Computed values

Calculations on substitutional arsenic on the nitrogen site (As_N) (next to 1 Ge, 1 Hf and 2 Si) in HfGe₃Si₂N₈ [C2/m, #12] (site fraction 1/16) with N12-SX yield a computed largest spacing between adjacent energy levels near the Fermi level of 1.603 eV and a computed gap between the highest occupied and lowest unoccupied levels of 1.603 eV.
With DFT (LDA), we obtain for the neutral gallium vacancy (V_Ga) (site 2 of 3) in InGa₂P₃ [P2, #3] (supercell of 24 atoms) a computed largest spacing between adjacent energy levels near the Fermi level of 0.879 eV and a computed gap between the highest occupied and lowest unoccupied levels of 0.000 eV.
With DFT-HSE06, we obtain for Cd4HgZnTe6 [R3] a computed largest spacing between adjacent energy levels near the Fermi level of 1.270 eV and a computed gap between the highest occupied and lowest unoccupied levels of 1.270 eV.
Calculations on YSc2InN4 [Cmmm] with r2SCAN+D3(BJ) yield a computed largest spacing between adjacent energy levels near the Fermi level of 1.140 eV and a computed gap between the highest occupied and lowest unoccupied levels of 1.140 eV.